DFT results

NiAgCuAl5 (P3m1) was studied in HSE06 hybrid DFT, where its density of states N(E) averaged over approximately E_F ± 0.2 eV equals 0.202 states/eV per atom.

Within optB86b-vdW, white tin (Sn) (shear strain of +2.25% between the [110] and [001] directions) is found to have a density of states N(E) averaged over approximately E_F ± 0.2 eV of 0.487 states/eV per atom, an average v_F of 12.48 10⁵ m/s, an E(ε) − E(0) of 0.668 meV atom⁻¹ and a shearing stress of 0.388 GPa.

monoclinic Sn2Ge2SeTe3 (Pm) (uniaxial strain ε = -0.8% along [010]) was studied in r2SCAN+rVV10, where its a equals 4.726 Å, its b-axis length equals 4.160 Å, its cell parameter along the c axis equals 11.85 Å, its theoretical density equals 6.019 g/cc, its ⟨d_NN⟩ equals 2.722 Å and its shortest bond length from Ge to its first coordination sphere equals 2.515 Å.

monoclinic intermetallic Co2Cu3NiAl6 (Pm) (uniaxial strain ε = +4.5% along [001]) was studied in WC, where its density of states N(E) averaged over approximately E_F ± 0.4 eV equals 0.383 states/eV per atom.

Within DFT (PBEsol), monoclinic Ta6Hf2SiGe3 (C2) is found to have a density of states N(E) averaged over approximately E_F ± 0.4 eV of 0.566 states/eV per atom.

Within AM05, Zr2Ir2Zn (P4/mbm) is found to have a density of states N(E) averaged over approximately E_F ± 0.2 eV of 0.820 states/eV per atom.

Within DFT (PBEsol), Ga2SeS (P2/m) (+0.5% uniaxial strain along [010]) is found to have an a of 4.509 Å, a b-axis length of 3.776 Å, a cell parameter along the c axis of 9.915 Å, a theoretical density of 4.929 g/cc, a ⟨d_NN⟩ of 2.394 Å and a shortest bond length from Ga to its first coordination sphere of 2.367 Å.

Within DFT-LDA, hexagonal platinum zinc germanide (PtZn2Ge) (P6_3/mmc) (remark: doubtful: it includes the strain energy of another functional's geometry) is found to have a ΔH_f of -0.25 eV atom⁻¹.

tetragonal intermetallic LiGa6Al (P4/mmm) (pressure: 10 GPa) was studied in HSE06 hybrid DFT, where its calculated energy gap equals 0.00 eV.

rhombohedral chromium manganese selenide (Cr3MnSe8) (R-3m) (-4.5% biaxial strain parallel to (0001)) was studied in vdW-DF2, where its net magnetization equals 0.80 μB per atom.

Within DFT (PBEsol), orthorhombic InAl5Rh2Y6Ge4 (Amm2) is found to have a density of states N(E) averaged over approximately E_F ± 0.4 eV of 0.309 states/eV per atom.

tetragonal intermetallic Hf2Ir2Zn (P4/mbm) was studied in r2SCAN meta-GGA, where its theoretical density equals 14.94 g/cc, its ⟨d_NN⟩ equals 2.726 Å, its a equals 7.592 Å, its cell parameter along the c axis equals 3.111 Å and its average distance from the Ir site to its 9 nearest neighbors equals 2.799 Å.